| crystal | space group | case | functional | remark | substitution energy [eV] |
|---|---|---|---|---|---|
| HfSnS₂Te₂ | P3m1 | Bi incorporated on the Sn sublattice (Bi(Sn)), under -0.5% of biaxial strain in the (0001) plane, 1 in 4 | MACE-MPA-0 (machine-learned potential) | doubtful: it includes the strain energy of another functional's geometry | 0.49 |